Calculated properties

With WC, we obtain for tetragonal TiZnIn<sub>2</sub> [#123] a V/N of 18 Å3/atom.